Simulation summary

crystal & symmetry & system & functional & result \\
\hline
RuCo2Ni3Al6 & Pmm2 & - & r2SCAN & density of states within about 0.4 eV of the Fermi level 0.329 states/eV per atom; spin polarisation near the Fermi level 13.81 %; shear modulus (Hill average) 108.2 GPa; Young's modulus (Hill average) 271.2 GPa; largest spin moment on one atom 0.946 μB; Poisson's ratio (Hill average) 0.253 \\
tetragonal ScAl$_2$Si & P4/mmm, No. 123 & point defect Ge$_{\mathrm{Al}}$, site fraction 1/16 & optPBE-vdW & density of states within about 0.4 eV of the Fermi level 0.401 states/eV per atom \\
cubic Mo$_6$IrCu & Pm$\bar{3}$, No. 200 & neutral point defect V$_{\mathrm{Ir}}$, 32-site supercell & HISS & density of states within about 0.4 eV of the Fermi level 0.720 states/eV per atom \\
tetragonal Mg$_2$ZrRh & P4mm, No. 99 & neutral point defect V$_{\mathrm{Mg}}$ (12-fold site), 32-site supercell & r2SCAN & density of states within about 0.4 eV of the Fermi level 0.633 states/eV per atom \\
hexagonal Ba$_4$SrIn$_6$ & P$\bar{6}$m2, No. 187 & neutral point defect N$_{\mathrm{i}}$, 33-site supercell & r2SCAN & density of states within about 0.4 eV of the Fermi level 0.602 states/eV per atom \\
MgScPd4Ga2 & P4/mmm & Co substituting for Pd, 1 in 16 & r2SCAN+rVV10 & density of states within about 0.4 eV of the Fermi level 0.434 states/eV per atom; spin polarisation near the Fermi level -2.82 %; net spin moment of the cell 1.782 μB; largest spin moment on one atom 1.684 μB \\
monoclinic Ti$_5$Nb$_2$ & C2/c, No. 15 & - & PBEsol & density of states within about 0.4 eV of the Fermi level 1.328 states/eV per atom \\
monoclinic Mo$_9$Pt$_2$Ag & P2/m, No. 10 & neutral point defect V$_{\mathrm{Pt}}$, 24-site supercell & r2SCAN & density of states within about 0.4 eV of the Fermi level 0.778 states/eV per atom \\
hexagonal YZnSn & P6$_3$/mmc, No. 194 & - & HSE06 & density of states within about 0.4 eV of the Fermi level 0.152 states/eV per atom \\
trigonal ZrNbMoN$_3$ & P$\bar{3}$m1, No. 164 & neutral point defect Mo$_{\mathrm{Nb}}$, 48-site supercell & r2SCAN & density of states within about 0.4 eV of the Fermi level 0.394 states/eV per atom \\
trigonal Ta$_3$MoZn$_8$ & P3m1, No. 156 & point defect Ga$_{\mathrm{Zn}}$ (site 1 of 4), site fraction 1/24 & r2SCAN & density of states within about 0.4 eV of the Fermi level 0.332 states/eV per atom \\
tetragonal Ta$_3$W$_2$ & I4/mmm, No. 139 & neutral point defect H$_{\mathrm{i}}$, 25-site supercell & HISS & density of states within about 0.4 eV of the Fermi level 0.673 states/eV per atom \\
tetragonal Zr$_4$NO & I4$_1$md, No. 109 & - & PBEsol & density of states within about 0.4 eV of the Fermi level 0.492 states/eV per atom \\
tetragonal Ta$_4$AlSi & P4/mcc, No. 124 & neutral point defect V$_{\mathrm{Ta}}$, 24-site supercell & HSE06 & density of states within about 0.4 eV of the Fermi level 0.420 states/eV per atom \\
cubic Ti$_3$Cu$_2$O & P4$_1$32, No. 213 & neutral point defect V$_{\mathrm{Ti}}$, 24-site supercell & HSE06 & density of states within about 0.4 eV of the Fermi level 0.619 states/eV per atom \\
BaMg11Zn & C2/m & neutral Ba vacancy, 52-atom cell & r2SCAN & density of states within about 0.4 eV of the Fermi level 0.437 states/eV per atom \\